the (20-1) La2AgSi2 surface in C2/m (outermost layer Si, subsurface La) was studied in r2SCAN, where its tensile surface stress τ averaged over in-plane directions equals 1.1 N/m.
Within r2SCAN, the (100) FeB-type NdPt surface (outermost layer Nd, subsurface Pt) is found to have a tensile surface stress τ averaged over in-plane directions of 1.6 N/m.
the (111) Fe3Pt surface in Fm-3m (outermost layer a half layer of Fe, subsurface Fe and Pt) was studied in r2SCAN, where its tensile surface stress τ averaged over in-plane directions equals 1.0 N/m.
Within r2SCAN, the (010) surface of Pr11Ni4In9 in Cmmm (ending in 2 In over 2 Pr) is found to have a tensile surface stress τ averaged over in-plane directions of 0.2 N/m.
the (211) Nb3Au surface in Pm-3n (outermost layer Nb, subsurface NbAu) was studied in r2SCAN, where its tensile surface stress τ averaged over in-plane directions equals 1.6 N/m.
Within r2SCAN+rVV10, the (10-110) surface of GeAs2Te4 in R-3m (ending in Te over As) is found to have a tensile surface stress τ averaged over in-plane directions of 0.0 N/m.
Within r2SCAN+rVV10, the (100) C14H14Cl2N4Zn surface in P21 (outermost layer H (out of CH2), subsurface H (out of NH), H, a half layer of C, C, N (out of NH), Cl, CH (out of CH2) and CH3) is found to have a tensile surface stress τ averaged over in-plane directions of 0.0 N/m.
the (110) Sc4AsSe4 surface in I4/m (outermost layer Se, subsurface Sc and Se) was studied in r2SCAN, where its tensile surface stress τ averaged over in-plane directions equals 1.5 N/m.
the (10-12) BaZnSn surface in P63/mmc (outermost layer ZnSn, subsurface 2 Ba) was studied in r2SCAN, where its tensile surface stress τ averaged over in-plane directions equals 0.3 N/m.
the (114) FePd3Pt4 surface in I4/mmm (outermost layer FePd3Pt4, subsurface FePd3Pt4) was studied in r2SCAN, where its tensile surface stress τ averaged over in-plane directions equals 3.2 N/m.
Within r2SCAN+rVV10, the (40-1) surface of Nb2PdSe6 in C2/m (ending in Se over Se, Nb, Se and Pd) is found to have a tensile surface stress τ averaged over in-plane directions of 0.5 N/m.
The (11-20) surface of Ba(BF4)3 in P63/m (ending in F over 2 F, half a plane of B, F, 2 F, BF2 and BF) was studied in r2SCAN (remark: The work function lies outside the usual range, so it may be wrong), where its tensile surface stress τ averaged over in-plane directions equals 0.2 N/m.